DFT results

| compound | space group | system | method | result |
|---|---|---|---|---|
| Cs2CoReO6 | P1 | - | r2SCAN+U | cell volume per atom 21 Å3/atom |
| CdSbAs | I212121 | temperature: 900, bands: hse06, carriers: holes, doping: 19 | r2SCAN's bands fitted to HSE06's (with spin-orbit coupling) | HSE06+SOC band gap of the bands used 0.45 eV |
| GaAl2Si2As3 | P63mc | - | r2SCAN+rVV10 | E_form -0.4 eV per atom |
| CrNbO4 (chromium orthoniobate) | C2/m | - | r2SCAN+U | cell volume per atom 13 Å3/atom |
| CuPd2O3 | Cccm | - | r2SCAN+rVV10 | E_form -0.7 eV per atom |
| Ba2Sc2SnS6 | P-1 | - | r2SCAN | calculated band-gap energy 1.8 eV |
| BaSrMgMoO6 | F-43m | - | r2SCAN | calculated min. direct gap 2.51 eV |
| LiTl2IrO6 | P21/c | - | r2SCAN | cell volume per atom 12 Å3/atom |